## the reaction AlI* → Al* + I* on Al/Co-terminated CoAl(110) precovered with 5.5 P per nm², 0.91 nm² cell
r2SCAN+rVV10//rev-vdW-DF2 results
remark: this method puts whole depositions too far uphill; the energy of spin polarization is rev-vdW-DF2's; the program warned about an electronic state; the slab's lower magnetic state isn't used
energy of reaction with all species adsorbed separately: 0.75 eV

## elementary step SiH2I2* → SiHI2* + H* on the Si-terminated (10-12) surface of NbSi2 at a preadsorbed Si coverage of 13.7 nm⁻², supercell area of 1.53 nm²
RPBE//rev-vdW-DF2 results
remark: the layer has a lower arrangement that the search missed
reverse barrier referenced to the products adsorbed separately: 1.44 eV
apparent activation barrier, referenced to the gas-phase reactant: 0.91 eV

## Ru(EtCp)(dmpd) adsorbed on Ru(10-15) precovered with 1.2 dmpd per nm², 1.69 nm² cell, dmpd: 2,4-dimethylpentadienyl
RPBE//rev-vdW-DF2 results
remark: the same calculation in rev-vdW-DF2 missed its lab check on clean surfaces
E_ads (negative if bound): 1.90 eV
ΔE_ads relative to the clean surface (positive = weaker adsorption): 3.44 eV

## titanium carbide [Fm-3m], bound O–vacancy pair, with the vacancy on the C site,
r2SCAN+rVV10 on rescaled r2SCAN geometries results
remark: not checked against measurements
log₁₀(N_vac/N_host) for a trapped O fraction of 0.5 at T = 100 °C: -57.7
log₁₀(N_vac/N_host) for a trapped O fraction of 0.5 at T = 400 °C: -31.7
log₁₀(N_vac/N_host) for a trapped O fraction of 0.5 at T = 800 °C: -19.7

## Fe segregant at the Σ11 (113)[1-10] STGB in fcc Cu, 1 solute atom per 0.85 nm²
DFT (r2SCAN) results
remark: not checked against measurements
ΔE_seg,FS from substitutional bulk Cu, solute in as-cleaved position, negative if bound: 0.17 eV

## the fourth transition state in the aqueous cleavage of the Ti-N bond of Ti(NH2)3-NHTi(NH2)3 (a cluster model of a nitrogen-rich nitride of Ti) by HO2⁻ (keeping its O-O bond), 3 further explicit waters, etchant at 1 mol/L, a path on which the metal first binds the new group; at this point: Ti-N breaks
B3LYP-D4/C-PCM results
Ti-N bond distance (bond to the leaving group): 3.411 Å
imag. freq. (abs. value): 61 cm⁻¹

## a-InZnO (In:Zn = 2:1), O atom (bonded to 1 In and 3 Zn; 2.59 Å from the defect) at interstitial H (charge -1; as H on metal; nearest metals In at 1.8 Å, Zn at 2.2 Å, Zn at 2.5 Å, In at 2.7 Å and In at 3.0 Å)
LAK on r2SCAN geometries results
remark: such values missed their lab check; a learned potential made the glass; usually not the lowest form at this charge; includes a lasting rearrangement of the glass
¹⁷O quadrupolar coupling constant C_Q: 1.63 MHz

## the aqueous cleavage of the W-O bond of WO2(OH)-OWO2OH (a cluster model of WO3) by OH⁻, 2 further explicit waters, etchant at 1 mol/L, hydrolysis
LC-ωPBE-D3(BJ)/SMD//B3LYP-D4 results
remark: this method missed its lab check; includes the metal's uptake of water; the metal may hold too few waters; forms with a further bridge, which can be much lower, were left out
complexation free energy at 25 °C (reactant complex minus separated reactants): -123.2 kJ mol⁻¹